Computed values

* La4OsRhCl2 in P2/m: r2SCAN+rVV10 N(EF) with SOC 0.39 per eV per atom, cohesive energy Ec including the spin-orbit interaction 5.40 eV atom⁻¹
* Y6Ir5Ag in Immm, orthorhombic: DFT-r2SCAN N(EF) with SOC 0.42 per eV per atom
* CrB-type NdPt: DFT-r2SCAN N(EF) with SOC 0.64 per eV per atom
* Ni2Pt in C2/m, monoclinic: DFT-r2SCAN N(EF) with SOC 1.16 per eV per atom, cohesive energy Ec including the spin-orbit interaction 4.82 eV atom⁻¹
* Ti6AlBi in Amm2, orthorhombic: DFT-r2SCAN N(EF) with SOC 0.72 per eV per atom
* TaV3C2As2 in P3m1, trigonal: DFT-r2SCAN N(EF) with SOC 0.49 per eV per atom
* YPt4B in P6/mmm, hexagonal: DFT-r2SCAN N(EF) with SOC 0.34 per eV per atom, cohesive energy Ec including the spin-orbit interaction 5.95 eV atom⁻¹
* Hf8RhPd3 in P4/mmm, tetragonal: DFT-r2SCAN N(EF) with SOC 0.65 per eV per atom
* Y2CrAuC in P4/mmm, tetragonal: DFT-r2SCAN N(EF) with SOC 0.34 per eV per atom
* BiScOsO6 in P-31c, trigonal: DFT-r2SCAN N(EF) with SOC 0.38 per eV per atom
* V12AuAl3 in Pmmm: DFT-r2SCAN N(EF) with SOC 1.12 per eV per atom
* Sr2AmRuO6 in P21/c: DFT-r2SCAN N(EF) with SOC 0.13 per eV per atom
* Sr2Mg4Sn3Bi in P-4m2: DFT-r2SCAN N(EF) with SOC 0.11 per eV per atom
* Ta4Mo in I4/mmm, tetragonal: DFT-r2SCAN N(EF) with SOC 1.09 per eV per atom
* Rb3Ag2PbCl9 in P-3m1, trigonal: r2SCAN+rVV10 N(EF) with SOC 0.34 per eV per atom
* TiMnPt2 in Pmmm, orthorhombic: DFT-r2SCAN N(EF) with SOC 0.66 per eV per atom, cohesive energy Ec including the spin-orbit interaction 5.40 eV atom⁻¹